Calculated properties

compound  space group  case  theory  surface formation energy of the most stable termination of the (001) facet at the upper limit of the silicon chemical potential [J m⁻²]
iridium silicide Ir$_3$Si  I4/mcm, tetragonal  face: (0 0 1), rich: Si  DFT-r2SCAN  2.59